Calculated properties

MnIBr (space group P2221) by r²SCAN+rVV10 => net magnetization 0.00 μB/atom
Rb2ZrO3 (space group Pnma) by DFT-r2SCAN => net magnetization 0.00 μB/atom